Relaxed structures from a DFT study of Au on Ga's site at the As core of the Frank partial of vacancy type in GaAs (F-43m)

They can include metastable forms and reference structures, such as a clean host or a free molecule. Learned potentials proposed many of the starting structures, and made any amorphous part.

The defect in the dipole's cell (As308AuGa307, charge +1, net moment 1 μB), relaxed in r2SCAN:
616
Lattice="21.3215 -21.2769 -1.8854 20.0624 21.2769 1.9412 0 0 16.0337" pbc="T T T"
Ga 10.261 -3.602 -0.063
As 23.967 -11.875 0.048
Ga 26.287 -11.046 0.03
As 26.29 -8.588 0.032
As 19.375 -8.488 0.046
Ga 21.699 -7.749 0.044
Ga 28.538 -7.625 0.008
As 33.072 -7.47 0.038
Ga 14.805 -7.36 0.033
Ga 7.862 -6.632 0.034
As 21.707 -5.303 0.039
As 28.514 -5.216 0.021
As 14.833 -4.918 0.014
Ga 24.01 -4.543 0.035
Ga 17.185 -4.312 0.041
As 7.899 -4.164 0.019
Ga 30.555 -3.887 0.036
Ga 3.339 -2.96 0.026
As 24.104 -2.109 0.031
Ga 29.547 -1.701 0.035
Ga 26.369 -1.226 0.019
As 3.475 -0.479 0.04
Ga 12.563 -0.539 0.002
As 37.704 -0.352 0.048
As 19.098 -18.337 0.09
Ga 21.484 -17.576 0.093
As 21.581 -15.113 0.07
Ga 23.94 -14.339 0.058
Ga 16.944 -14.089 0.069
As 16.997 -11.621 0.055
Ga 19.344 -10.939 0.056
Ga 12.431 -10.39 0.067
As 12.442 -7.932 0.071
Ga 35.272 -6.264 0.058
As 35.276 -3.737 0.053
Ga 37.633 -2.848 0.057
As 17.236 -1.891 0.056
Ga 19.557 -1.16 0.051
Au 11.305 4.208 0.458
As 12.589 1.866 0.876
Ga 9.507 7.473 1.796
Ga 7.416 3.539 1.933
As 7.38 6.131 1.94
As 9.558 9.963 1.868
Ga 11.687 11.314 1.924
Ga 27.467 -14.306 2.023
As 27.477 -11.802 2.037
Ga 29.693 -10.649 2
As 22.839 -8.583 2.047
As 15.919 -8.247 2.045
As 29.766 -8.182 2.025
Ga 25.15 -7.769 2.038
As 8.958 -7.556 2.045
Ga 18.268 -7.612 2.05
Ga 11.306 -6.95 2.045
Ga 31.892 -6.792 2.042
As 25.151 -5.317 2.037
As 18.293 -5.173 2.044
As 11.312 -4.46 2.037
Ga 20.61 -4.448 2.044
Ga 27.411 -4.393 2.025
As 31.888 -4.281 2.041
Ga 13.709 -4.055 2.002
As 4.486 -3.843 2.028
Ga 6.868 -3.18 2.032
Ga 34.052 -2.935 2.049
As 20.692 -2.011 2.04
As 27.729 -1.962 2.028
As 13.669 -1.631 1.974
Ga 23.002 -1.247 2.039
Ga 16.073 -1.053 2.038
As 7.127 -0.685 2.023
As 34.063 -0.305 2.04
Ga 4.786 0.31 2.021
Ga 31.874 0.995 2.03
As 23.002 1.181 2.034
Ga 25.311 1.955 2.029
Ga 18.526 2.112 2.045
As 4.976 2.807 2.014
As 32.158 3.479 2.02
Ga 34.54 4.037 2.021
As 25.314 4.362 2.024
As 18.55 4.539 2.045
Ga 27.658 4.933 2.02
Ga 20.843 5.314 2.028
As 34.651 6.526 2.007
As 27.733 7.367 2.004
As 14.117 7.69 1.982
As 20.857 7.751 2.001
Ga 30.11 7.872 2.005
Ga 23.173 8.487 2.001
Ga 16.366 8.602 1.99
As 30.128 10.331 1.993
As 23.193 10.929 1.985
As 16.318 11.038 1.968
Ga 25.533 11.61 1.988
Ga 18.622 11.876 1.973
As 25.56 14.056 1.974
As 18.636 14.329 1.96
Ga 20.974 15.108 1.967
As 21.033 17.565 1.958
As 22.674 -18.403 2.101
Ga 17.931 -17.482 2.091
As 25.121 -15.15 2.065
As 18.06 -15.001 2.075
Ga 20.422 -14.27 2.073
As 20.476 -11.806 2.06
As 13.547 -11.324 2.06
Ga 22.813 -11.042 2.052
Ga 15.897 -10.701 2.058
Ga 38.942 0.46 2.051
As 16.246 1.339 2.051
Ga 14.035 5.315 2.248
As 11.643 4.851 2.893
As 12.742 1.57 3.398
As 10.839 6.995 3.768
As 19.957 20.88 3.948
Ga 26.277 -11.045 4.043
Ga 12.439 -10.381 4.049
As 26.284 -8.586 4.044
As 12.446 -7.923 4.026
Ga 28.519 -7.596 4.025
Ga 14.807 -7.347 4.046
As 21.711 -5.305 4.049
As 28.503 -5.196 4.035
As 14.829 -4.901 4.026
Ga 24.016 -4.547 4.046
Ga 17.186 -4.313 4.044
Ga 30.554 -3.884 4.042
Ga 3.341 -2.959 4.025
As 24.107 -2.112 4.048
As 17.245 -1.891 4.021
Ga 29.545 -1.7 4.016
Ga 19.565 -1.16 4.031
Ga 26.375 -1.235 4.046
Ga 12.666 -0.766 4.045
As 3.482 -0.476 4
Ga 1.147 0.401 3.996
As 30.534 0.499 4.038
Ga 35.354 0.52 4.036
As 26.404 1.147 4.046
Ga 21.883 2.026 4.035
Ga 15.077 2.131 4.005
As 35.613 3.053 4.03
Ga 3.747 3.65 3.986
As 28.743 4.12 4.042
As 21.933 4.459 4.036
Ga 31.129 4.484 4.036
Ga 24.239 5.199 4.043
As 31.215 6.943 4.014
Ga 33.577 7.49 4.014
As 24.285 7.628 4.004
As 17.461 7.79 4.01
Ga 12.916 8.331 3.959
Ga 26.624 8.283 3.988
Ga 19.757 8.597 4.011
As 12.898 10.747 3.954
As 26.648 10.717 3.985
As 19.756 11.042 3.984
Ga 29.021 11.26 3.994
Ga 15.141 11.791 3.969
Ga 22.082 11.801 3.987
As 15.149 14.261 3.954
As 22.115 14.255 3.974
Ga 24.467 14.966 3.98
Ga 17.467 15.138 3.962
As 17.496 17.604 3.951
Ga 19.863 18.404 3.957
As 19.1 -18.336 4.099
Ga 21.486 -17.576 4.102
As 21.579 -15.113 4.081
Ga 23.937 -14.339 4.071
Ga 16.944 -14.094 4.077
As 23.961 -11.875 4.06
As 16.999 -11.625 4.064
Ga 19.346 -10.94 4.065
As 19.378 -8.489 4.056
Ga 21.703 -7.751 4.053
As 33.067 -7.454 4.056
Ga 7.857 -6.635 4.053
Ga 35.271 -6.255 4.067
As 7.891 -4.165 4.055
As 35.275 -3.731 4.054
Ga 10.257 -3.643 4.146
Ga 37.632 -2.844 4.065
As 37.702 -0.349 4.053
Ga 8.213 0.1 4.13
As 19.583 1.271 4.061
As 8.538 2.596 4.061
Ga 17.498 5.362 4.073
As 15.242 4.507 4.153
Ga 10.991 3.01 4.375
As 10.329 -1.219 4.771
Ga 28.616 1.83 4.799
Ga 9.511 7.389 5.841
As 7.335 6.157 5.915
As 9.58 9.914 5.859
Ga 11.678 11.334 5.95
As 27.482 -11.8 6.046
Ga 29.698 -10.646 5.983
As 29.768 -8.177 6.019
Ga 13.742 -4.016 6.04
As 4.46 -3.846 6.036
As 27.75 -1.966 6.049
As 13.865 -1.57 6.018
Ga 22.975 -1.257 6.047
As 34.123 -0.332 6.049
Ga 4.649 0.341 6.025
Ga 31.932 0.874 6.039
As 22.948 1.171 6.045
Ga 25.23 1.914 6.038
As 4.939 2.825 6.002
As 32.154 3.416 6.029
Ga 7.355 3.61 6.023
Ga 34.525 4.028 6.032
As 25.356 4.343 6.028
Ga 27.684 5.066 6.024
As 34.65 6.519 6.021
As 14.001 7.512 5.978
As 27.719 7.463 6.012
As 20.88 7.744 6.008
Ga 30.114 7.89 6.012
Ga 16.264 8.518 6.002
Ga 23.19 8.49 6.008
As 30.136 10.345 6.001
As 23.197 10.929 5.993
As 16.285 10.981 5.976
Ga 25.541 11.591 5.996
Ga 18.597 11.847 5.984
As 25.561 14.042 5.987
As 18.624 14.309 5.969
Ga 20.966 15.099 5.974
As 21.032 17.561 5.962
As 22.678 -18.401 6.113
Ga 17.93 -17.48 6.099
As 25.127 -15.144 6.081
As 18.059 -14.998 6.085
Ga 20.421 -14.268 6.084
Ga 27.478 -14.305 6.062
As 20.478 -11.803 6.072
As 13.537 -11.303 6.068
Ga 22.815 -11.04 6.067
Ga 15.895 -10.707 6.065
As 22.841 -8.581 6.06
As 15.915 -8.255 6.051
Ga 25.153 -7.768 6.054
As 8.973 -7.569 6.053
Ga 18.263 -7.615 6.058
Ga 11.355 -7.085 6.059
Ga 31.885 -6.77 6.052
As 25.154 -5.317 6.053
As 18.284 -5.177 6.052
As 11.404 -4.655 6.054
Ga 20.602 -4.453 6.051
Ga 27.418 -4.398 6.052
As 31.883 -4.261 6.054
Ga 6.825 -3.168 6.056
Ga 34.066 -2.945 6.059
As 20.658 -2.018 6.05
Ga 16.217 -1.04 6.051
As 6.91 -0.636 6.079
Ga 38.949 0.46 6.058
As 16.127 1.365 6.077
Ga 18.449 2.119 6.055
As 18.559 4.543 6.089
Ga 20.854 5.304 6.052
Ga 14.001 5.063 6.157
As 12.075 3.478 6.576
As 10.36 -1.191 7.296
Ga 28.617 1.832 7.273
Ga 12.694 -0.627 7.944
As 10.677 6.913 7.876
As 14.835 -4.924 8.042
As 7.907 -4.167 8.037
Ga 10.268 -3.621 7.959
Ga 3.344 -2.953 8.042
Ga 26.368 -1.229 8.037
Ga 8.318 0.213 7.955
Ga 1.145 0.403 8.031
As 30.532 0.499 8.038
As 26.403 1.152 8.033
As 19.58 1.264 8.049
As 35.614 3.051 8.037
Ga 3.751 3.657 8.005
As 28.741 4.126 8.013
As 21.954 4.453 8.048
Ga 31.129 4.485 8.017
Ga 24.254 5.196 8.019
As 31.215 6.945 8.015
Ga 33.574 7.505 8.019
As 24.286 7.626 8.017
As 17.473 7.8 7.998
Ga 12.837 8.216 7.965
Ga 26.623 8.279 8.034
Ga 19.769 8.6 8.001
As 12.873 10.671 7.95
As 26.646 10.712 8.011
As 19.759 11.043 7.988
Ga 29.016 11.252 8.005
Ga 15.113 11.764 7.969
Ga 22.084 11.801 7.993
As 15.138 14.248 7.959
As 22.111 14.254 7.981
Ga 24.46 14.962 7.984
Ga 17.46 15.132 7.968
As 17.497 17.603 7.957
Ga 19.869 18.407 7.964
As 19.98 20.884 7.955
As 19.097 -18.336 8.105
Ga 21.481 -17.573 8.11
As 21.582 -15.11 8.09
Ga 23.941 -14.335 8.088
Ga 16.945 -14.087 8.088
As 23.97 -11.872 8.072
As 16.998 -11.617 8.075
Ga 26.292 -11.046 8.064
Ga 19.345 -10.937 8.074
Ga 12.433 -10.392 8.085
As 26.294 -8.589 8.059
As 19.374 -8.485 8.066
As 12.444 -7.933 8.091
Ga 21.699 -7.748 8.062
Ga 28.546 -7.634 8.053
As 33.065 -7.453 8.059
Ga 14.808 -7.364 8.055
Ga 7.865 -6.638 8.052
Ga 35.269 -6.258 8.076
As 21.705 -5.302 8.058
As 28.518 -5.222 8.054
Ga 24.009 -4.543 8.054
Ga 17.188 -4.32 8.06
Ga 30.555 -3.886 8.065
As 35.275 -3.733 8.07
Ga 37.632 -2.847 8.073
As 24.1 -2.108 8.051
As 17.243 -1.899 8.081
Ga 29.545 -1.702 8.059
Ga 19.563 -1.166 8.07
As 3.481 -0.468 8.052
As 37.701 -0.35 8.064
Ga 35.354 0.518 8.062
Ga 21.88 2.02 8.056
As 8.555 2.849 8.068
Ga 17.458 5.38 8.096
Ga 15.101 2.127 8.167
As 15.193 4.53 8.181
Ga 10.614 4.46 8.269
As 12.715 1.763 8.505
Ga 9.441 7.591 9.843
As 9.524 10.04 9.915
Ga 11.681 11.339 9.944
Ga 27.41 -4.392 10.049
Ga 13.714 -4.046 10.033
As 4.496 -3.831 10.043
Ga 6.883 -3.165 10.039
As 27.726 -1.96 10.05
As 13.669 -1.626 10.018
As 7.155 -0.649 10.024
Ga 4.791 0.319 10.03
Ga 31.874 0.995 10.046
Ga 25.308 1.955 10.049
As 4.938 2.821 10.03
As 32.158 3.479 10.037
Ga 34.541 4.038 10.038
As 25.316 4.362 10.046
Ga 27.659 4.932 10.039
Ga 20.867 5.313 10.049
As 7.344 6.189 9.974
As 34.653 6.527 10.025
As 27.734 7.366 10.023
As 14.103 7.667 9.96
As 20.866 7.751 10.017
Ga 30.112 7.87 10.022
Ga 23.179 8.489 10.017
Ga 16.353 8.597 9.994
As 30.129 10.328 10.011
As 23.197 10.931 10.001
As 16.311 11.035 9.978
Ga 25.536 11.61 10.004
Ga 18.619 11.875 9.988
As 25.563 14.058 9.991
As 18.636 14.328 9.976
Ga 20.976 15.11 9.983
As 21.036 17.569 9.974
As 22.662 -18.405 10.118
Ga 17.932 -17.482 10.109
As 25.122 -15.151 10.097
As 18.06 -15.001 10.093
Ga 20.422 -14.27 10.094
Ga 27.472 -14.307 10.097
As 20.476 -11.805 10.079
As 27.48 -11.805 10.08
As 13.547 -11.323 10.079
Ga 22.813 -11.041 10.075
Ga 15.897 -10.697 10.079
Ga 29.709 -10.678 10.092
As 22.838 -8.583 10.066
As 15.916 -8.24 10.072
As 29.773 -8.203 10.079
Ga 25.149 -7.768 10.061
As 8.962 -7.558 10.062
Ga 18.265 -7.608 10.071
Ga 11.309 -6.947 10.064
Ga 31.894 -6.801 10.077
As 25.149 -5.317 10.057
As 18.287 -5.169 10.071
As 11.317 -4.457 10.063
Ga 20.605 -4.446 10.065
As 31.89 -4.287 10.067
Ga 34.052 -2.937 10.07
As 20.683 -2.009 10.069
Ga 22.995 -1.246 10.06
Ga 16.073 -1.066 10.066
As 34.062 -0.306 10.058
Ga 38.939 0.461 10.065
As 22.998 1.182 10.061
As 16.262 1.322 10.111
Ga 18.535 2.103 10.075
Ga 7.328 3.617 10.054
As 18.583 4.531 10.07
Ga 14.017 5.281 10.178
As 11.572 4.801 10.594
As 12.687 1.617 11.351
As 10.854 6.914 11.703
Ga 12.912 8.304 11.943
As 12.445 -7.919 12.046
Ga 3.339 -2.96 12.038
Ga 29.545 -1.7 12.037
As 3.474 -0.478 12.004
Ga 1.142 0.399 12.006
Ga 15.008 2.144 12.02
As 35.614 3.052 12.047
Ga 3.728 3.65 12.025
As 31.216 6.944 12.032
Ga 33.578 7.491 12.032
As 24.285 7.628 12.023
As 17.461 7.795 12.012
Ga 26.624 8.283 12.006
Ga 19.757 8.6 12.02
As 12.892 10.727 11.955
As 26.649 10.717 12.002
As 19.758 11.045 11.997
Ga 29.023 11.258 12.011
Ga 15.134 11.783 11.98
Ga 22.085 11.805 12.002
As 15.146 14.256 11.967
As 22.12 14.26 11.99
Ga 24.473 14.973 11.996
Ga 17.465 15.136 11.977
As 17.495 17.603 11.966
Ga 19.862 18.404 11.972
As 19.954 20.881 11.96
As 19.099 -18.338 12.117
Ga 21.485 -17.579 12.126
As 21.579 -15.116 12.102
Ga 23.938 -14.344 12.102
Ga 16.942 -14.094 12.094
As 23.959 -11.878 12.082
As 16.997 -11.625 12.081
Ga 26.274 -11.046 12.075
Ga 19.344 -10.94 12.082
Ga 12.439 -10.378 12.067
As 26.281 -8.586 12.067
As 19.375 -8.489 12.074
Ga 21.7 -7.75 12.07
Ga 28.516 -7.595 12.058
As 33.078 -7.488 12.077
Ga 14.802 -7.329 12.074
Ga 7.858 -6.633 12.065
Ga 35.273 -6.268 12.085
As 21.708 -5.304 12.067
As 28.501 -5.195 12.058
As 14.818 -4.878 12.067
Ga 24.011 -4.544 12.063
Ga 17.178 -4.303 12.074
As 7.892 -4.161 12.065
Ga 30.553 -3.885 12.064
As 35.276 -3.739 12.071
Ga 37.632 -2.847 12.082
As 24.103 -2.11 12.066
As 17.225 -1.882 12.066
Ga 19.549 -1.155 12.06
Ga 26.369 -1.23 12.063
Ga 12.66 -0.683 12.089
As 37.702 -0.351 12.069
As 30.536 0.498 12.055
Ga 35.354 0.518 12.053
As 26.404 1.151 12.064
As 19.569 1.275 12.103
Ga 21.872 2.026 12.064
As 8.482 2.611 12.076
As 28.744 4.121 12.062
As 15.224 4.525 12.109
As 21.933 4.459 12.066
Ga 31.13 4.484 12.054
Ga 24.24 5.198 12.066
Ga 17.481 5.368 12.061
Ga 10.254 -3.622 12.168
Ga 8.212 0.103 12.153
Ga 10.91 3.144 12.247
As 10.323 -1.197 12.8
Ga 28.619 1.83 12.816
Ga 9.624 7.167 13.892
As 9.64 9.775 13.91
Ga 29.724 -10.695 13.989
As 29.778 -8.213 14.029
Ga 4.626 0.326 14.036
As 4.923 2.803 14.018
As 32.156 3.415 14.046
Ga 34.527 4.028 14.049
Ga 27.684 5.067 14.044
As 7.367 6.084 13.956
As 34.65 6.518 14.038
As 14.02 7.547 13.967
As 27.719 7.465 14.03
As 20.869 7.744 14.023
Ga 30.114 7.892 14.03
Ga 16.275 8.533 14.006
Ga 23.182 8.488 14.024
As 30.137 10.346 14.019
As 23.195 10.928 14.009
As 16.291 10.991 13.987
Ga 11.687 11.284 13.972
Ga 25.539 11.591 14.012
Ga 18.6 11.853 13.998
As 25.562 14.043 14.003
As 18.626 14.312 13.984
Ga 20.967 15.1 13.989
As 21.031 17.561 13.977
As 22.681 -18.405 14.134
Ga 17.929 -17.482 14.117
As 25.144 -15.157 14.098
As 18.057 -15.001 14.101
Ga 20.417 -14.271 14.101
Ga 27.509 -14.328 14.08
As 20.474 -11.806 14.087
As 27.492 -11.819 14.062
As 13.537 -11.302 14.085
Ga 22.809 -11.04 14.083
Ga 15.893 -10.706 14.081
As 22.837 -8.581 14.075
As 15.914 -8.254 14.067
Ga 25.146 -7.764 14.069
As 8.971 -7.564 14.069
Ga 18.262 -7.614 14.076
Ga 11.354 -7.075 14.076
Ga 31.89 -6.792 14.065
As 25.151 -5.313 14.067
As 18.284 -5.177 14.072
As 11.398 -4.644 14.073
Ga 20.6 -4.451 14.07
Ga 27.41 -4.385 14.063
As 31.889 -4.278 14.067
Ga 13.72 -3.957 14.076
As 4.447 -3.859 14.051
Ga 6.808 -3.184 14.061
Ga 34.067 -2.952 14.075
As 20.655 -2.016 14.069
As 27.748 -1.956 14.061
As 13.812 -1.492 14.1
Ga 22.972 -1.256 14.065
Ga 16.177 -1.001 14.086
As 6.869 -0.673 14.064
As 34.124 -0.336 14.066
Ga 38.95 0.457 14.075
Ga 31.935 0.874 14.056
As 22.95 1.172 14.065
As 16.046 1.404 14.126
Ga 25.23 1.916 14.057
Ga 18.391 2.128 14.083
Ga 7.357 3.523 14.122
As 25.355 4.345 14.05
As 18.518 4.552 14.1
Ga 13.944 5.107 14.076
Ga 20.824 5.304 14.068
As 12.184 3.415 14.271
As 10.279 -1.165 15.326
Ga 28.62 1.832 15.289
As 10.858 6.66 15.949
Ga 8.181 0.23 15.965
As 26.408 1.154 16.049
As 8.662 2.686 16.038
Ga 3.762 3.639 16.03
As 28.743 4.127 16.03
Ga 31.13 4.486 16.034
Ga 24.242 5.197 16.036
As 31.215 6.946 16.032
Ga 33.574 7.505 16.035
As 24.28 7.627 16.034
As 17.459 7.8 16.014
Ga 12.871 8.175 15.989
Ga 19.756 8.595 16.018
As 12.89 10.64 15.973
As 26.644 10.713 16.028
As 19.754 11.039 16.004
Ga 29.015 11.256 16.022
Ga 15.12 11.754 15.988
Ga 22.079 11.796 16.01
As 15.142 14.24 15.977
As 22.105 14.247 15.997
Ga 24.453 14.954 16
Ga 17.461 15.13 15.985
As 17.497 17.601 15.974
Ga 19.869 18.405 15.981
As 19.981 20.882 15.971
Ga 1.145 0.399 16.05
As 30.534 0.499 16.055
Ga 35.355 0.517 16.078
As 19.567 1.271 16.056
Ga 21.871 2.023 16.068
As 35.614 3.049 16.054
As 21.936 4.456 16.062
Ga 17.392 5.375 16.106
Ga 26.62 8.28 16.051
Ga 14.97 2.206 16.215
As 15.092 4.596 16.183
